r2SCAN gives an ultrathin sheet of Sn2S3Se an ionization energy of 6.5 eV.

rev-vdW-DF2 predicts that monoclinic Pt2SSe3 in P2/m, No. 10 has a volume of 20 Å³/atom.

LAK gives tetragonal Pb4HfTiSn2O12 in I4mm, No. 107 (remark: doubtful: it includes the strain energy of another functional's geometry) an energy relative to the composition-weighted average of Pb2TiSnO6 and Pb2HfSnO6 in their P4mm forms of 0.664 meV per atom.

PBE predicts that rhombohedral Li2TaNbO6 in R3, No. 146 has a G_H of 67.49 GPa, an isotropic Young's modulus in the Voigt–Reuss–Hill (VRH) scheme of 168.4 GPa, an energy relative to the composition-weighted average of LiTaO3 and LiNbO3 in their R3c forms of 2.107 meV per atom, an isotropic Poisson ratio (VRH) of 0.248, an isotropic aggregate V_P of 5.856 km s⁻¹ and a polycrystalline shear wave velocity of 3.391 km s⁻¹.

PBE predicts that As-site Sn (site 3 of 4) in rhombohedral GaIn3As4 in R3m, No. 160 (1 in 16) has a lattice parameter along the a axis of 4.320 Å, a unit-cell parameter c of 42.44 Å, an average of the 4 shortest interatomic distances from the doping site of 2.714 Å and a volume change per atom of 1.486 %.

PBE+D3 gives a (110)-oriented B1 CsF surface (8.5 Å film) an ionization energy of 4.5 eV.

r2SCAN+rVV10 predicts that an ultrathin sheet of rhombohedral GeBi2Se2Te2 in R3m, No. 160 (2 layers) (remark: doubtful) has an ionization energy of 5.3 eV.

PBE predicts that a (100)-oriented orthorhombic SnSb surface in Pmna, No. 53 (12.0 Å film) (remark: doubtful: it includes the strain energy of another functional's geometry) has a specific surface energy of 0.3 J/m^2.